Computed values

The (111) surface of Sr2SnO4 [Pbam] was studied in r²SCAN, where its surface energy γ equals 0.80 J m⁻². Nb₃B₃C(111) [Cmcm] was studied in r²SCAN, where its surface energy γ equals 2.37 J m⁻². Within r2SCAN+rVV10, Hg₃Cd₈OsTe₁₂(101) [P1] (remark: may be polar) is found to have a surface energy γ of 0.38 J m⁻². Cu₁₆MgCd₇Si₈S₃₂(111̄) [Cm] was studied in r²SCAN, where its surface energy γ equals 0.60 J m⁻². ScZnGa₂(100) [P4/mmm] was studied in r²SCAN, where its surface energy γ equals 1.34 J m⁻². The (20-21) surface of YPdSn [P-62m] was studied in r²SCAN, where its surface energy γ equals 1.20 J m⁻². The (110) surface plane of RuO₄ (ruthenium tetraoxide) [P4̄3n] was studied in r²SCAN, where its surface energy γ equals 0.08 J m⁻². HfZr₅Si₄(111) [P4/m] was studied in r²SCAN, where its surface energy γ equals 2.10 J m⁻².